First-principles data

SevenNet-l3i5 (machine-learned potential) run on hexagonal Hf₄GeAlC₂ (P-6m2, no. 187) finished: heat of formation = -0.81 eV/atom
r2SCAN run on orthorhombic Ta₂O₅ (Cmmm, no. 65), +0.75% equibiaxial strain in (001) finished: energy difference ΔE with respect to the unstrained lattice = 2.873 meV atom⁻¹, mean in-plane stress σ_∥ (positive = tensile) = 4.371 GPa